compound & case & functional & remark & result \\
\hline
clean 2×1-reconstructed Si(001) surface & band of the P-H stretch of PH2 bonded to Si (2 modes per cell) at the reacting site after the step PH3(g) → PH2* + H* (at the two atoms of one dimer (bare Si and bare Si)), supercell cross-section 2.4 nm² & rev-vdW-DF2 & not checked against measurements; the product may have lower forms & integrated IR absorption intensity per cell, polarised along the surface normal 3.6 km/mol \\
α-cristobalite SiO2(101) with 4.9 single silanols per nm² & band of the Hf-Cl stretch of Cl bonded to Hf (one mode per cell) at the reacting site after the step O-HfCl3* + NH3 → O-HfCl2(NH2)* + HCl (earlier: HfCl4 binds at O-H and loses Cl as HCl), 1.6 nm² cell & GGA-PBEsol & not checked against measurements; the product may have lower forms; less sure, as it couples to atoms that were held; rough, from few k-points & infrared intensity per cell, sum of the two in-plane polarizations 8.0 km/mol \\